r2SCAN gives Zr2Rh in Cmcm a reflectance (450 nm) of 50 %, a reflectance (550 nm) of 61 %, a reflectance (633 nm) of 64 % and a reflectance (650 nm) of 64 %.
r2SCAN+U gives Ce1 Cs1 Mn1 O3 in #63 a quadrupole coupling size (Mn) of 69.4 MHz and a highest NQR line (Mn) of 19.2 MHz.